CoGaGe<sub>2</sub> (No. 166); r²SCAN; mass density: 7.07 g/cm3; formation energy ΔE<sub>cp</sub> relative to the most competing phases: 67 meV atom⁻¹; atomization energy per atom: 3.87 eV/atom; density of states at the Fermi level: 0.27 per eV per atom
orthorhombic CrRuO₅ (Pnma); r2SCAN+rVV10; calculated energy gap: 0.00 eV